Calculated properties

| Crystal | Symmetry | System | Theory | Remark | Result |
|---|---|---|---|---|---|
| c-Si | - | V_{Si}-B_{Si} complex, charge -1, C3v symmetry, local vibrational mode: the only one, 2-fold degenerate | RPBE at r2SCAN's lattice | the ground state's spin is unsure | vibrational wavenumber in the harmonic approximation using a cell with 64 sites 691 cm^-1 |
| β-Si3N4(0001) with NH2 and NH coverages of 6.0 and 6.0 nm⁻² | - | band of the bend of NH bonded to two Si (the 2nd highest in wavenumber of 3 such; one mode per cell) at the reacting site after the step N-H* + SiMe3Cl → N-SiMe2Cl* + CH4, 1.5 nm² surface cell | DFT-PBEsol | such values missed their lab check in r2SCAN+rVV10; the product may have lower forms | harmonic frequency ω 1190 cm^-1 |
| amorphous SiO2 with 4.1 OH per nm² | - | band of the Si-O stretch of O bonded to Hf and Si (mixed with the antisymmetric Hf-O stretch of O bonded to Hf and Si; the 2nd highest in wavenumber of 3 such; one mode per cell) at the reacting site after the step O-H* + (O)2HfCl2* → (O)3HfCl* + HCl (earlier: HfCl4 binds at O-H and loses Cl as HCl, then the grafted group loses Cl as HCl to another O-H), 1.5 nm² cell | DFT-PBEsol | such values missed their lab check in r2SCAN+rVV10; one small patch, and a learned potential made the glass; the product may have lower forms | harmonic frequency ω 970 cm^-1 |
| monoclinic HfO2 | P21/c | N on O's site, charge +4, at a 3-fold site of O, C1 symmetry, local vibrational mode: the 2nd highest of 2, an asymmetric O-N-O stretch | HSE06 at r2SCAN's lattice | its lab check passed, but had no case like this | harmonic frequency ω 1034 cm^-1 |
| corundum (Al2O3) | - | Ge_{Al}-C_{Al} complex, charge +2, C3 symmetry, local vibrational mode: the highest of 2, 2-fold degenerate | RPBE at r2SCAN's lattice | its lab check passed, but had no case like this | harmonic frequency ω 1376 cm^-1 |
| 4H-SiC | P63mc | vacancy of Si next to interstitial H, 4H polytype, charge -2, C1 but nearly Cs symmetry, local vibrational mode: the 3rd highest of 3, a bend or wag of H across its bond to C | RPBE at r2SCAN's lattice | may lie within the host's longitudinal optical band | harmonic frequency ω 977 cm^-1 |